Computed values

Zr4VN5 in R-3m, No. 166 / PET-OMAD-S (machine-learned potential) / G_VRH 130.3 GPa / Hill Young's modulus EH 332.9 GPa / single-crystal elastic constant C11 402.0 GPa / single-crystal elastic constant C12 151.5 GPa / single-crystal elastic constant C13 190.3 GPa / single-crystal elastic constant C33 378.5 GPa
cubic BaSnO3 in Pm-3m / MS2 (remark: doubtful) / harmonic average of the effective mass of holes over crystal directions 0.999 m_e